Calculated properties

RPBE run on dangling bond on an As atom back-bonded to one As, one Ga and one In, near the interface between Al2O3 and In0.5Ga0.5As(001) terminated by As, 1.3 Å into the In0.5Ga0.5As from interface 1, the upper As-terminated (001) face of In0.5Ga0.5As against Al2O3, total charge 0, reaction: As-H + HF → As-F + H2 (remark: one path at one site in one model; an end point may not be fully relaxed; not checked against measurements) finished: energy of the final state relative to the neutral passivated site alone and HF in the gas = 0.55 eV, reaction energy from separated reactants to separated products = -0.09 eV
r²SCAN+rVV10 run on near-interface Si dangling bond with two O and one Si back-bonds at SiO2 on Si(110), 1.4 Å into the amorphous SiO2 from interface 1, total charge 0, reaction: Si-H + HF → Si-F + H2 (remark: one path at one site in one model; the products have a lower arrangement; not checked against measurements) finished: energy of the final state relative to the neutral passivated site alone and HF in the gas = -1.14 eV